Computed values

[PBEsol] ordered AgSbSe₀.₅S₂.₅ (#8): volume = 21.4 Å³/atom
[SevenNet-l3i5+D3(BJ) (machine-learned potential)] Cd6 S3 Se1 Te2 (#5): transverse speed of sound in a polycrystal = 1.518 km/s, elastic Debye temperature = 166.8 K
[PBEsol+SOC] NiIr5 (P-6m2): density of states within about 0.2 eV of the Fermi level = 1.277 states/eV per atom
[r2SCAN] Co3 Ni1 (#221), pressurized to 6 GPa: lattice constant a = 3.468 Å, density = 9.374 g/cm³, mean distance to the nearest neighbour = 2.452 Å, shortest distance from Co to its first shell of neighbours = 2.452 Å, longest distance from Co to its first shell of neighbours = 2.452 Å, change in volume = -2.517 %
[r2SCAN] Br6 In1 Rb1 Sn1 (#149): shear modulus (Hill average) = 3.28 GPa, Young's modulus (Hill average) = 9.01 GPa, elastic constant C11 = 22.50 GPa, elastic constant C12 = 17.29 GPa, elastic constant C13 = 8.99 GPa, elastic constant C33 = 9.71 GPa
[r2SCAN] O5 Sr2 Zn3 (#71): electron effective mass = 0.32 m_e
[r2SCAN] ordered In₀.₅Ga₂.₅BAs₄ (#160): volume = 21.2 Å³/atom
[PBEsol] Al1 Cd1 In1 Se3 Te1 (#1), +3.6% strain applied along the [100] axis (remark: doubtful): static dielectric constant = 11.0